Calculated properties

## formation of the SiFBrI⁺/F⁻ ion pair in electron collisions with free SiF2BrI molecules
CCSD(T)//ωB97X-D3(BJ) results
remark: not checked against measurements
reaction threshold energy from thermochemistry at 0 K: 10.93 eV

## germanium, (Sb_Ge + V_Ge) complex, overall spin moment 1 μB when the defect charge is 0, 2 μB when it is -1
HISS results
remark: the spin is unsure; such values missed their lab check
Eem^vert (e⁻ capture, initial q = 0): 0.64 eV
vertical photoionization energy for electron emission from charge state -1: 0.85 eV
classical (Franck-Condon) emission energy for radiative hole capture at charge -1: 0.21 eV
E_opt (vertical), hole photoionization to the valence band from charge 0: 0.42 eV

## the gas-phase dissociative ionization e⁻ + AsH2(OMe) → AsH2⁺ + OCH3 + 2 e⁻
PBE0-D3(BJ)//ωB97X-D3(BJ) results
remark: not checked against measurements
reaction threshold energy from thermochemistry at 0 K: 12.15 eV

## gaseous MnF
PBE0-D3(BJ) results
electric dipole moment: 2.53 D
E_HOMO: -5.80 eV
calculated E_gap (HOMO-LUMO): 3.56 eV
zero-point vibrational energy: 3.7 kJ/mol
absolute entropy at 298 K (standard state): 242 J/(mol K)
harmonic ν̃ of the most intense IR band: 618 1/cm

## surface reaction NbF* + H* → Nb* + HF* on the Si-terminated NbSi2(10-12) surface
rev-vdW-DF2 results
remark: this method missed its lab check; only an estimate, as no saddle converged; the top lies below the separated reactants or products
energy barrier measured from the isolated adsorbed reactants: 2.31 eV

## bare Mo(110), ordered monolayer of the alkyne C10H18 (R-C≡CH → RCC* + ½ H2, R = octyl), 4.77 molecules per nm², 1 per cell
r2SCAN+rVV10 on rev-vdW-DF2 geometries results
remark: not checked against measurements
average reaction energy per adsorbate (uncoated surface and gas as reference, negative = favourable): -4.24 eV
work function Φ of the uncoated substrate: 4.76 eV

## a 5-layer stack of BN in Ab Ca Ab Ba Ac stacking, sites lettered from the bottom, anions in capitals
r2SCAN+rVV10 results
fixed lattice constant (a = a_monolayer): 2.498 Å

## gaseous BH3(AsH3), name: (arsine)trihydridoboron
ωB97M-V without VV10//ωB97X-D3(BJ) results
remark: not checked against measurements
isotropic static electronic polarizability: 7.82 Å3

## elemental silicon, C_i center, charge -1, spin 1/2, about Cs symmetry, nucleus: Si with 4 Si at 2.37 to 2.44 Å, 3.36 Å from the atom with the most spin
DD-PBE0 on HSE06 geometries results
spin-up minus spin-down electron count in the atom's Voronoi cell: 0.038 electrons

## gas-phase dissociative electron attachment e⁻ + SiCl2(OEt) → SiCl2⁻ + OEt
CCSD(T)//ωB97X-D3(BJ) results
remark: not checked against measurements; a structure keeps a stray imaginary mode
reaction threshold energy from thermochemistry at 0 K: 1.90 eV

## Si0.5Ge0.5(100)-(2×1), with one H on each dimer atom, after replacing 1.6 H per nm² by Br, removal of one surface atom as SiBr(g), 1.23 nm² cell
RPBE//r2SCAN+rVV10 results
remark: not checked against measurements; an upper bound; one random arrangement of the alloy
E_removal (easiest site found, any ligands from the surface): 4.93 eV

## bare wurtzite ZnO(10-10), ordered monolayer of the thiol C4H10S (R-SH → RS* + H*, R = butyl, H* on a surface anion), molecules packed at 3.98 per nm², 2 to a cell
rev-vdW-DF2 results
remark: this kind of calculation missed its lab check; such tilts were far too large
mean θ_tilt (tail axis to surface normal): 43.5 degrees